Calculated properties

BiPdMg4 (space group C2/c) was studied in r2SCAN, where its volume per atom equals 22.9 Å3/atom.
A (110) film of PtCo2 (about 7 Å thick ({100} on the underlying cubic axes), with Rh for the outermost Co) was studied in AM05, where its magnetization M equals 0.79 μB per atom.
ordered CdTe0.125Se0.5S0.375 (space group Cm) was studied in SevenNet-l3i5 (machine-learned potential), where its bulk modulus K equals 47 GPa.
Within HISS+SOC, ordered BeHg0.5Zn0.5Se2(010) (space group Cm) (9.7 Å film) is found to have an ionization potential of 6.38 eV.
Within PBEsol, a neutral Ba interstitial in BaIrRhB2 (space group I-4m2) (25-atom cell) is found to have an electronic density of states near the Fermi level (within about 0.4 eV) of 0.365 states/eV per atom.
Within r2SCAN, a neutral Ni monovacancy (next to 2 In, 6 Ni, 2 Sb and 1 Sn) in SnIn2Ni6Sb (space group Pmm2) (30-atom cell, from the pure elements) is found to have a defect formation enthalpy ΔHf of -0.45 eV.
A neutral Si vacancy (site 1 of 2) in Ge3Si2 (space group I-4m2) (30-atom cell, Ge-rich) was studied in HSE06 (remark: doubtful: it includes the strain energy of another functional's geometry), where its defect formation enthalpy ΔHf equals 3.41 eV.
RhMg2Sr(001) (space group Cmcm) (12.0 Å film) was studied in HSE06, where its workfunction equals 3.25 eV.
Within r2SCAN+rVV10, Cd replacing In in ordered In0.5Ga0.5AlO3 (space group R-3) (1 in 4) is found to have an energy of substitution of 3.30 eV.
In substituting for Sn in SnTe3 (space group P4/mmm) (1 in 8) was studied in PET-OMat-S (machine-learned potential), where its energy of substitution equals -0.04 eV.
Cu2LiNa2FrP2 (space group C2/m) was studied in PBEsol, where its effective mass of electrons equals 0.24 m_e.
Within r2SCAN, RhFeTa4(101) (space group P4/mcc) (3.9 Å film) is found to have a workfunction of 4.25 eV.